Computed values

According to r2SCAN+U, alpha-nickel(II) molybdate has a theoretical density of 4.92 g/cm³ and an energy above the convex hull of competing phases of -61 meV per atom.